First-principles data

A15 Cr₃Si, neutral Cr(Si) defect, 32-site supercell by LDA → density of states within about 0.4 eV of the Fermi level 0.782 states/eV per atom
ZrRe2 in P63/mmc, neutral N interstitial, 36-atom cell by LDA (remark: doubtful: the average over energy may be far from the value at the Fermi level itself, and can even change the other way) → density of states within about 0.4 eV of the Fermi level 0.888 states/eV per atom
Hf3 N4 Nb1 in Pm-3m by GGA-PBEsol → density of states within about 0.4 eV of the Fermi level 0.378 states/eV per atom, highest zone-centre vibration of the computed cell 531.8 cm⁻¹
C1 Ge7 in P3m1, neutral V(C) defect, 32-site supercell by revTPSS → density of states within about 0.4 eV of the Fermi level 0.193 states/eV per atom
Ta₃AlC₂ MAX phase by LAK → density of states within about 0.4 eV of the Fermi level 0.158 states/eV per atom
Co1 Ni2 Si6 in Immm, neutral V(Si) defect (next to 2 Co and 2 Ni), 36-site supercell by GGA-PBEsol → density of states within about 0.4 eV of the Fermi level 0.222 states/eV per atom
Al1 Os2 W1 in Fm-3m by GGA-PBE (remark: doubtful) → density of states within about 0.4 eV of the Fermi level 0.644 states/eV per atom
Ge1 Mg5 in R32, neutral V(Mg) defect (next to 3 Ge and 9 Mg), 24-site supercell by r²SCAN → density of states within about 0.4 eV of the Fermi level 0.393 states/eV per atom
Al2 Co1 Ni1 in P4/mmm by GGA-PBE → density of states within about 0.4 eV of the Fermi level 0.503 states/eV per atom, spin polarisation near the Fermi level 0.09 %, largest spin moment on one atom 0.618 μB
ordered Si₀.₅Sn₀.₅ in Fm-3m by AM05 (remark: doubtful) → density of states within about 0.4 eV of the Fermi level 0.627 states/eV per atom
ZrW2 in Fd-3m, neutral W vacancy, 24-atom cell by BLYP → density of states within about 0.4 eV of the Fermi level 0.768 states/eV per atom
Au2 C1 Na4 Se1 in Amm2, Te(Se) defect, 1-in-4 replacement by GGA-PBEsol (remark: doubtful) → density of states within about 0.4 eV of the Fermi level 0.059 states/eV per atom